Calculated properties

compound	space group	theory	result
Sr$_2$Au$_2$Sb	Immm	r²SCAN+rVV10	closest Au–Au contact distance 2.76 Å; minimum Au–Sb interatomic distance 3.02 Å; minimum Sr–Au interatomic distance 3.21 Å
Na$_3$Al$_2$(PO$_4$)$_2$F$_3$	Cmc2$_1$	r²SCAN shifted to the HSE06 gap	absorption threshold for vertical transitions at α = 1 μm⁻¹ 8.52 eV; calculated E$_{onset}$ − E$_g$ 1.78 eV; absorption threshold for vertical transitions at α = 10 μm⁻¹ 9.08 eV; 589 nm absorption coefficient due to k-conserving transitions 0.00 per μm; ideal solar cell efficiency for a 0.5 μm thick absorber with direct absorption only 0.0 %
K2Cu2MgSe4	C2/m	DFT-r2SCAN	unscreened intraband plasma energy 2.32 eV; lowest bare plasma energy over all polarisations 1.09 eV; lowest plasmon energy 1.72 eV; transparency bandwidth above the plasmon resonance 0.23 eV; absorptance averaged over the solar spectrum in the opaque limit 71 %; T$_{lum}$ (film thickness 10 nm) 86 %
SrNi$_2$AsP	I4mm	DFT-r2SCAN	E$_{form}$ -0.80 eV per atom
Sc4Ti2In3N3	C2/c	DFT-r2SCAN	Sc 3d projected DOS at the Fermi level (states/eV per Sc atom) 0.49; Ti 3d projected DOS at the Fermi level (states/eV per Ti atom) 0.93; In 5s projected DOS at the Fermi level (states/eV per In atom) 0.038; In 5p projected DOS at the Fermi level (states/eV per In atom) 0.20; N 2p projected DOS at the Fermi level (states/eV per N atom) 0.043
Ca3PtZn8	R-3m	DFT-r2SCAN	5d-projected electron count per Pt site in the occupied bands 9.4; occupied Pt 5d band center relative to the Fermi level -3.36 eV; 3d-projected electron count per Zn site in the occupied bands 10; occupied Zn 3d band center relative to the Fermi level -7.50 eV
Ti5Al2	C2/m	DFT-r2SCAN	calculated electronic band gap 0.00 eV
HfZrFeCo	F-43m	r²SCAN + SOC	m$_{orb}$(Hf) for M ∥ a -0.017 μB; m$_{orb}$(Zr) for M ∥ a -0.021 μB; m$_{orb}$(Fe) for M ∥ a 0.019 μB; m$_{orb}$(Co) for M ∥ a 0.057 μB